{"formula": "bare Ru(0001) versus chlorinated monoclinic HfO2(-111), with 2.3 terminal Cl and 6.9 bridging Cl per nm²", "case": "initial uptake of RuO4 with no inhibitor, precursor pressure of 10 Pa", "xc": "transition-state theory on optB88-vdW//r2SCAN+rVV10 (no better than guessing on published processes)", "remark": "r2SCAN+rVV10 missed its lab check on sticking probabilities; first steps on ideal surfaces, not a film's selectivity; the limits are for a further step that takes 1 s or no time; this approach missed its lab check on selectivity; uptake on Ru(0001) may be too high", "lower limit of log10 of the uptake rate on Ru(0001) over that on chlorinated HfO2 (150 °C)": 13.9, "lower limit of log10 of the uptake rate on Ru(0001) over that on chlorinated HfO2 (250 °C)": 12.0, "lower limit of log10 of the uptake rate on Ru(0001) over that on chlorinated HfO2 (350 °C)": 10.7, "upper limit of log10 of the uptake rate on Ru(0001) over that on chlorinated HfO2 (150 °C)": 23.3, "upper limit of log10 of the uptake rate on Ru(0001) over that on chlorinated HfO2 (250 °C)": 21.9, "upper limit of log10 of the uptake rate on Ru(0001) over that on chlorinated HfO2 (350 °C)": 21.0}